## Pb3Se2Te (Immm), (001) face, 6.6 Å film
r2SCAN meta-GGA results
average nearest-neighbour interatomic distance: 3.084 Å
extent of the slab's atomic coordinates along the surface normal: 4.377 Å
shortest interatomic contact: 3.048 Å

## As3GaIn2 (I-4m2), (100) face, 6.3 Å film
GGA-PBEsol results
average nearest-neighbour interatomic distance: 2.555 Å
extent of the slab's atomic coordinates along the surface normal: 4.818 Å
shortest interatomic contact: 2.468 Å

## LaOS (Cmce), (110) face, 10.7 Å film
r2SCAN meta-GGA results
average nearest-neighbour interatomic distance: 2.217 Å
extent of the slab's atomic coordinates along the surface normal: 9.960 Å
shortest interatomic contact: 2.090 Å

## InN2Sc (Pmmn), (010) face, 9.1 Å film
GGA-PBEsol results
average nearest-neighbour interatomic distance: 2.230 Å
extent of the slab's atomic coordinates along the surface normal: 6.918 Å
shortest interatomic contact: 2.155 Å

## TaMoGe2Si2 (C2/m), (100) surface, 12.2 Å film
GGA-PBEsol results
average nearest-neighbour interatomic distance: 2.613 Å
extent of the slab's atomic coordinates along the surface normal: 10.81 Å
shortest interatomic contact: 2.523 Å

## titanium carbide, slab model of the (001) surface, about 13 Å thick, with Nb for the outermost Ti
GGA-PBEsol results
average nearest-neighbour interatomic distance: 2.084 Å
vertical distance between the top and bottom atoms: 10.92 Å
minimum distance d_min from a substitution site to any atom in the rest of the slab: 2.037 Å

## AsIMg2 (R3m), (11-20) face, 6.6 Å film
GGA-PBE results
remark: doubtful: the cell's symmetry or starting geometry may have kept it from a lower structure
average nearest-neighbour interatomic distance: 2.601 Å
extent of the slab's atomic coordinates along the surface normal: 4.952 Å
shortest interatomic contact: 2.477 Å

## tetragonal lanthanum oxychloride, (101) face, 14.2 Å film
r2SCAN meta-GGA results
average nearest-neighbour interatomic distance: 2.569 Å
extent of the slab's atomic coordinates along the surface normal: 15.20 Å
shortest interatomic contact: 2.266 Å

## cubic calcium fluoride, (111) face, 6.2 Å film
GGA-PBEsol results
average nearest-neighbour interatomic distance: 2.328 Å
extent of the slab's atomic coordinates along the surface normal: 4.707 Å
shortest interatomic contact: 2.315 Å

## Ge2NbSi2Ti (C2), (100) face, 8.6 Å film
GGA-PBE results
average nearest-neighbour interatomic distance: 2.595 Å
extent of the slab's atomic coordinates along the surface normal: 7.030 Å
shortest interatomic contact: 2.563 Å

## BiBrCdS2 (C2/m), (100) face, 6.6 Å film
r2SCAN meta-GGA results
average nearest-neighbour interatomic distance: 2.578 Å
extent of the slab's atomic coordinates along the surface normal: 5.188 Å
shortest interatomic contact: 2.445 Å

## antifluorite potassium hexabromoplatinate(IV), (111) face, 11.5 Å film
r2SCAN meta-GGA results
average nearest-neighbour interatomic distance: 2.713 Å
extent of the slab's atomic coordinates along the surface normal: 8.852 Å
shortest interatomic contact: 2.483 Å

## Al3As3In2P2 (R3m), (11-20) face, 8.2 Å film
GGA-PBE results
average nearest-neighbour interatomic distance: 2.449 Å
extent of the slab's atomic coordinates along the surface normal: 7.223 Å
shortest interatomic contact: 2.345 Å

## AsBeLi (P4/nmm), (100) face, 9.4 Å film
GGA-PBE results
average nearest-neighbour interatomic distance: 2.378 Å
extent of the slab's atomic coordinates along the surface normal: 7.734 Å
shortest interatomic contact: 2.193 Å

## AlN2W (P3m1), (11-20) face, 5.9 Å film
GGA-PBEsol results
average nearest-neighbour interatomic distance: 1.873 Å
extent of the slab's atomic coordinates along the surface normal: 4.616 Å
shortest interatomic contact: 1.810 Å

## Mo2Si6W, slab model of the (001) surface, about 10 Å thick ({100} on the underlying tetragonal axes), with Ti for the outermost Mo
GGA-PBEsol results
average nearest-neighbour interatomic distance: 2.574 Å
vertical distance between the top and bottom atoms: 8.023 Å
minimum distance d_min from a substitution site to any atom in the rest of the slab: 2.599 Å

## VSe (P63/mmc), (11-20) surface, 3.6 Å film
GGA-PBEsol results
remark: not the ground state
average nearest-neighbour interatomic distance: 2.487 Å
extent of the slab's atomic coordinates along the surface normal: 2.520 Å
shortest interatomic contact: 2.487 Å

## AlGaCl6 (C2), sheet, 2 layers
PBE+D3(BJ) results
average nearest-neighbour interatomic distance: 2.339 Å
vertical distance between the top and bottom atoms: 8.624 Å
mean layer spacing: 5.919 Å

## CoFe2 (Fmmm), (100) face, 5.6 Å film
GGA-PBEsol results
average nearest-neighbour interatomic distance: 2.326 Å
extent of the slab's atomic coordinates along the surface normal: 4.116 Å
shortest interatomic contact: 2.312 Å

## SrNi2As2 (I4/mmm), (100) surface, 6.2 Å film
GGA-PBE results
average nearest-neighbour interatomic distance: 2.489 Å
extent of the slab's atomic coordinates along the surface normal: 4.470 Å
shortest interatomic contact: 2.249 Å

## PdPtSi2 (Pmn2_1), (010) face, 16.7 Å film
GGA-PBEsol results
average nearest-neighbour interatomic distance: 2.413 Å
extent of the slab's atomic coordinates along the surface normal: 15.62 Å
shortest interatomic contact: 2.373 Å

## CNTi2 (R-3m), (11-20) face, 6.0 Å film
r2SCAN meta-GGA results
average nearest-neighbour interatomic distance: 1.995 Å
extent of the slab's atomic coordinates along the surface normal: 4.566 Å
shortest interatomic contact: 1.967 Å

## HfSiSe (P4/nmm), (100) surface, 3.6 Å film
GGA-PBE results
average nearest-neighbour interatomic distance: 2.517 Å
extent of the slab's atomic coordinates along the surface normal: 3.018 Å
shortest interatomic contact: 2.454 Å

## BaF4Sr (R-3m), (11-20) face, 8.6 Å film
GGA-PBE results
average nearest-neighbour interatomic distance: 2.507 Å
extent of the slab's atomic coordinates along the surface normal: 6.501 Å
shortest interatomic contact: 2.429 Å

## Mo3W (Cmmm), (010) face, 6.7 Å film
GGA-PBEsol results
average nearest-neighbour interatomic distance: 2.650 Å
extent of the slab's atomic coordinates along the surface normal: 4.299 Å
shortest interatomic contact: 2.642 Å

## stishovite (silica), (110) face, 8.9 Å film
GGA-PBEsol results
average nearest-neighbour interatomic distance: 1.743 Å
extent of the slab's atomic coordinates along the surface normal: 8.295 Å
shortest interatomic contact: 1.685 Å

## palladium, (001) face, 7.7 Å film
GGA-PBEsol results
average nearest-neighbour interatomic distance: 2.715 Å
extent of the slab's atomic coordinates along the surface normal: 5.728 Å
shortest interatomic contact: 2.715 Å

## β-strontium disilicide (I4_1/amd), (110) face, 4.7 Å film
GGA-PBE results
average nearest-neighbour interatomic distance: 2.616 Å
extent of the slab's atomic coordinates along the surface normal: 3.341 Å
shortest interatomic contact: 2.310 Å

## In (Im-3m), (111) surface, 8.6 Å film
GGA-PBEsol results
average nearest-neighbour interatomic distance: 3.159 Å
extent of the slab's atomic coordinates along the surface normal: 7.118 Å
shortest interatomic contact: 3.127 Å

## AlGaP2, slab model of the (11-20) surface, about 8 Å thick ({110} on the underlying cubic axes), with N for the outermost P
GGA-PBEsol results
average nearest-neighbour interatomic distance: 2.032 Å
vertical distance between the top and bottom atoms: 4.665 Å
minimum distance d_min from a substitution site to any atom in the rest of the slab: 1.850 Å

## B20 manganese monogermanide, (001) face, 9.4 Å film
GGA-PBEsol results
average nearest-neighbour interatomic distance: 2.412 Å
extent of the slab's atomic coordinates along the surface normal: 7.976 Å
shortest interatomic contact: 2.377 Å

## Ga3Ti, slab model of the (100) surface, about 8 Å thick, with Al for the outermost Ga
GGA-PBEsol results
average nearest-neighbour interatomic distance: 2.661 Å
vertical distance between the top and bottom atoms: 5.806 Å
minimum distance d_min from a substitution site to any atom in the rest of the slab: 2.677 Å